DFT results

compound; case; functional; remark; result
layered hexagonal (held flat) ZnO with Mn on 33.3% of the cation sites; stress-free, one quasi-random Zn32Mn16O48 cell; HSE06 on r2SCAN+rVV10 geometries; "not checked against measurements; an electronic state is unsure; a structure has almost no gap, so the k-mesh may be too coarse; sensitive to the k-mesh or electronic state"; energy relative to the wurtzite phase 92.5 meV per formula unit
α-cristobalite SiO2(101) with 4.9 single silanols per nm²; "band of the Hf-O stretch of OH bonded to Hf and O (mixed with the skeletal bend at O bonded to Hf and O; one mode per cell) at the reacting site after the step O-HfCl3* + H2O2 → O-HfCl2(OOH)* + HCl (earlier: HfCl4 binds at O-H and loses Cl as HCl), 1.6 nm² cell"; r2SCAN+rVV10; "the product may have lower forms; less sure, as it couples to atoms that were held"; share of the named motion in the band 47 %
RhCl3F3 + HCl → RhCl4F2 + HF (gas-phase protonolysis); -; transition-state theory with Eckart tunneling on PW6B95-D3(BJ)//ωB97X-D3(BJ); "the same calculation in ωB97M-V missed its lab check on rates; a ground state's spin is unsure; a species has a lower, rearranged form; overstated, as the saddle lies below the reactants"; "log10 of the rate constant in cm³ molecule⁻¹ s⁻¹ (100 °C, high-pressure limit) -10.4; log10 of the rate constant in cm³ molecule⁻¹ s⁻¹ (200 °C, high-pressure limit) -10.9; log10 of the rate constant in cm³ molecule⁻¹ s⁻¹ (300 °C, high-pressure limit) -11.2; log10 of the rate constant in cm³ molecule⁻¹ s⁻¹ (400 °C, high-pressure limit) -11.3"
cleavage of the Si–Br bond in Si(SiH3)3–Br (a cluster model of halogen-etched silicon) by HF in aqueous solution; explicit solvation by 4 further H2O, 1 mol dm⁻³ etchant, by an associative mechanism; LC-ωPBE-D3(BJ)/SMD//B3LYP-D4; "this method missed its lab check; no saddle was found, so a constrained structure stands in for it; in ωB97M-V/SMD it lies below a neighboring minimum, so is no barrier from that side"; Gibbs energy of the first transition state relative to the separated reactants (Si-F forms and H transfer, 25 °C) 32.4 kJ/mol